Simulation summary

solid Pd(C9H5F5NO)2 (C9H5F5NO has SMILES [O-]C(=Cc1ccccn1)C(F)(F)C(F)(F)F), molecular crystal, SG P21/c, 2 f.u./primitive cell by rev-vdW-DF2 => average palladium–oxygen bond length 2.000 Å, average palladium–nitrogen bond length 2.047 Å, shortest C···H contact between neighbouring molecules 2.67 Å, shortest F···H contact between neighbouring molecules 2.38 Å, shortest nonbonded C...C distance between molecules 3.30 Å, shortest Pd···C contact between neighbouring molecules 3.26 Å